Calculations on Cd3Zn2Se2Te3 (space group R3m) with DFT (r2SCAN) (remark: without LO-TO splitting) yield a maximum zone-center phonon frequency (no LO-TO splitting) of 217 1/cm. With DFT (PBEsol), we obtain for PbSnSe2 (space group P4/mmm) (-1.6% biaxial strain in the (001) plane) (remark: without LO-TO splitting) a maximum zone-center phonon frequency (no LO-TO splitting) of 105 1/cm. Calculations on MoWGe4 (space group #65) (at a pressure of 9 GPa) with DFT (PBEsol) (remark: without LO-TO splitting) yield a maximum zone-center phonon frequency (no LO-TO splitting) of 288 1/cm. With rVV10, we obtain for Li2MgBr4 (space group #65) (remark: without LO-TO splitting) a maximum zone-center phonon frequency (no LO-TO splitting) of 335 1/cm. Calculations on Zr3Co (space group #63) (+1.5% [010]/[001] shear strain) with DFT (PBEsol) (remark: without LO-TO splitting) yield a maximum zone-center phonon frequency (no LO-TO splitting) of 220 1/cm. Calculations on AgCu5 (space group P4/mmm) with hybrid DFT (HSE06) (remark: without LO-TO splitting) yield a maximum zone-center phonon frequency (no LO-TO splitting) of 223 1/cm. With PET-OMat-S (machine-learned potential), we obtain for Sc3Zr2TiCo6 (space group #65) (+2.4% equibiaxial strain in (001)) (remark: without LO-TO splitting) a maximum zone-center phonon frequency (no LO-TO splitting) of 289 1/cm. Calculations on Heusler FeCo2Ga with hybrid DFT (HSE06) (remark: without LO-TO splitting) yield a maximum zone-center phonon frequency (no LO-TO splitting) of 250 1/cm.